When Zr2Ni2Ge3 (space group Cmcm) is calculated with DFT (PBEsol), the electronic density of states near the Fermi level (within about 0.4 eV) is 0.487 states/eV per atom, the Hill-averaged shear modulus G_H is 77.26 GPa, the isotropic Young's modulus in the Voigt–Reuss–Hill (VRH) scheme is 198.8 GPa, the ν (Hill average) is 0.287, the longitudinal wave velocity of the polycrystalline aggregate is 5.699 km/s and the polycrystalline transverse sound velocity is 3.117 km/s.
We ran r2SCAN+D4 on C15b-type InCu4Yb and found that its electronic density of states near the Fermi level (within about 0.4 eV) is 0.439 states/eV per atom.
We ran DFT (LDA) on a Si substitutional on Cu in tetragonal CuSrO2 (12.5% Si) and found that its electronic density of states near the Fermi level (within about 0.4 eV) is 0.271 states/eV per atom.
We ran DFT (PBEsol) on Co3Al3Si (space group R-3m) and found that its electronic density of states near the Fermi level (within about 0.4 eV) is 0.562 states/eV per atom, its electron spin polarization in an energy window around E_F is -0.42 % and its maximum site-projected spin moment is 0.291 Bohr magnetons.
We ran vdW-DF-cx on a neutral O interstitial in Co4NbSc (space group F-43m) (24-atom cell) and found that its electronic density of states near the Fermi level (within about 0.4 eV) is 1.250 states/eV per atom.
We ran DFT (PBEsol) on a C substitutional on N in InHf2N (space group R-3m) (1 in 7) and found that its electronic density of states near the Fermi level (within about 0.4 eV) is 0.364 states/eV per atom.
We ran DFT (PBEsol) on a two-dimensional crystal of ordered Ge0.4Si0.6C and found that its electronic density of states near the Fermi level (within about 0.4 eV) is 0.133 states/eV per atom.
We ran DFT (PBEsol) on a P substitutional on Bi in BiZr2Sc2As (space group I4mm) (1 in 5) and found that its electronic density of states near the Fermi level (within about 0.4 eV) is 0.818 states/eV per atom.
When Ge substituting for Si in Ca2Pd6Si (space group R-3m) (1 in 4) is calculated with HSE12, the electronic density of states near the Fermi level (within about 0.4 eV) is 0.185 states/eV per atom.
When a neutral Ga vacancy (4-fold site) in Ba2Ga3Al4Ge (space group P-4m2) (40-atom cell) is calculated with DFT (PBEsol), the electronic density of states near the Fermi level (within about 0.4 eV) is 0.300 states/eV per atom.
When GaAu2Sr5 (space group Fmmm) is calculated with rev-vdW-DF2, the electronic density of states near the Fermi level (within about 0.4 eV) is 0.765 states/eV per atom.
We ran hybrid DFT (HSE06) on a Mg substitutional on Sc in AlMn3Sc2 (space group R-3m) (1 in 8) (remark: doubtful: the cell isn't fully relaxed) and found that its electronic density of states near the Fermi level (within about 0.4 eV) is 0.496 states/eV per atom.
When a neutral V vacancy in Zr2VPt (space group P4/mmm) (32-atom cell) is calculated with r2SCAN+rVV10, the electronic density of states near the Fermi level (within about 0.4 eV) is 0.725 states/eV per atom, the electron spin polarization in an energy window around E_F is -38.01 %, the M_tot per cell is 11.09 Bohr magnetons and the maximum site-projected spin moment is 1.996 Bohr magnetons.
We ran OFR2 on SrMgAu5 (space group I-4m2) and found that its electronic density of states near the Fermi level (within about 0.4 eV) is 0.332 states/eV per atom.
We ran DFT (r2SCAN) on AuSrO2 (space group R-3m) and found that its electronic density of states near the Fermi level (within about 0.4 eV) is 1.140 states/eV per atom.
When PtMgP (space group Pmc2_1) is calculated with DFT (PBEsol), the electronic density of states near the Fermi level (within about 0.4 eV) is 0.256 states/eV per atom.
We ran DFT (r2SCAN) on a neutral missing Sc atom in SnTiScN (space group P-3m1) (32-atom cell) and found that its electronic density of states near the Fermi level (within about 0.4 eV) is 0.540 states/eV per atom.
When a S substitutional on Se in a sheet of Ta2BSe2 (1 in 14) is calculated with DFT (r2SCAN), the electronic density of states near the Fermi level (within about 0.4 eV) is 0.302 states/eV per atom.
We ran DFT (r2SCAN) on BaPt4Al6 (space group P-6m2) and found that its electronic density of states near the Fermi level (within about 0.4 eV) is 0.338 states/eV per atom.
We ran DFT (r2SCAN) on Co3Ti2Mg (space group P4/mmm) and found that its electronic density of states near the Fermi level (within about 0.4 eV) is 0.442 states/eV per atom, its electron spin polarization in an energy window around E_F is 34.18 % and its maximum site-projected spin moment is 1.187 Bohr magnetons.
We ran r2SCAN+D4 on AlMgCa (space group C2/m) and found that its electronic density of states near the Fermi level (within about 0.4 eV) is 0.530 states/eV per atom.
When Ba3Pt7Cu2 (space group R-3m) is calculated with r2SCAN+SOC, the electronic density of states near the Fermi level (within about 0.4 eV) is 0.426 states/eV per atom.
When Co2Ti3Si3 (space group Cmcm) is calculated with HSE12s, the electronic density of states near the Fermi level (within about 0.4 eV) is 0.473 states/eV per atom.
When a Pb substitutional on Pd in PdTa (space group P4/nmm) (1 in 16) is calculated with hybrid DFT (HSE06), the electronic density of states near the Fermi level (within about 0.4 eV) is 0.482 states/eV per atom.